First-principles data

LC-ωPBE-D3(BJ)/SMD//B3LYP-D4 with no outer waters predicts that the aqueous conversion of [Sc(C6H6O7)(H2O)4]⁺ (distorted pentagonal bipyramidal, singlet, ligand bound by 1 alcohol OH and 2 carboxyl O, protonated at carboxyl O and coordinated alcohol O) to [Sc(C6H6O7)(H2O)5]⁺ (capped trigonal prismatic, singlet, ligand bound by 2 carboxyl O, protonated at alcohol O and carboxyl O) (balanced by liquid water; ligand, in any protonation state: citrate) (remark: not checked against measurements) has a ΔG° at 25 °C of 31.3 kJ mol⁻¹.